{"formula": "Cu(100) with 1.0 I per nm² on its terrace", "case": "etch step *Cu + *I → CuI(g) (the Cu is an adatom, and takes I from the terrace), 1.01 nm² cell", "xc": "r2SCAN+rVV10", "Cu-I distance at the transition state (a bond that the reaction forms) [Å]": 2.88, "Cu-I distance at the transition state (a bond that the reaction breaks, shortest of 3) [Å]": 2.61, "Cu-I distance at the transition state (a bond that the reaction breaks, longest of 3) [Å]": 3.97, "lower bound on the transition state's imaginary frequency [cm-1]": 32}